formula & space group & theory & result \\
\hline
K2Co(H2P2O7)2·2H2O & P-1 & r²SCAN+U & unsigned quadrupole coupling constant (QCC) of Co 97.2 MHz; frequency of the uppermost Co NQR line 20.1 MHz \\
tetragonal TiRb$_2$Br$_4$F$_2$ & I4/mmm & r²SCAN+rVV10 & energy separation between the two highest valence bands 0.27 eV \\
monoclinic Co$_2$Ag$_4$F$_9$ & C2/c & DFT-HSE06 & largest sphere-integrated Co moment magnitude 2.91 μB \\
rhombohedral Ba$_3$FeB$_3$O$_9$ & R$\bar{3}$ & r²SCAN+U & elastic stiffness constant C$_{15}$ 11.5 GPa \\